Calculated properties

S + Te system (two neutral atoms in free space), zero of energy at infinitely separated atoms, lowest electronic state obtained by scalar-relativistic ωB97M-V (remark: not checked against measurements) => interaction energy (0.7 Å apart) 542.8 eV, interaction energy (0.8 Å apart) 334.5 eV, interaction energy (0.9 Å apart) 215.4 eV, interaction energy (1 Å apart) 143.5 eV, interaction energy (1.1 Å apart) 97.14 eV, interaction energy (1.2 Å apart) 65.42 eV
fragmentation of a free Ir(SiH3) molecule into SiH3⁺ + Ir⁻ by inelastic electron scattering by ωB97M-V//ωB97X-D3(BJ) (remark: not checked against measurements) => thermochemical threshold energy at 0 K 9.61 eV
amorphous InGaZnO_x (In/Ga/Zn molar ratio 3/1/1), O atom (bonded to 2 In and 1 Ga; 3.87 Å from the defect) at an O vacancy holding one H (charge +1; as H on metal; the missing O was bonded to 2 In and 2 Zn; nearest metals Zn at 1.8 Å, In at 2.2 Å, Zn at 2.6 Å, In at 3.1 Å and Ga at 3.1 Å) by r²SCAN (remark: such values missed their lab check; a learned potential made the glass) => quadrupole coupling C_Q of ¹⁷O 3.22 MHz, field-gradient asymmetry η 0.65
Ni solute at the Σ5(210)[001] STGB in fcc Rh, one impurity atom per 0.81 nm² by RPBE (remark: only its sign in r2SCAN was checked against measurements) => Rice-Wang change in the work of separation per solute atom (negative if embrittling) (solute at its most stable site on either fracture surface) -0.15 eV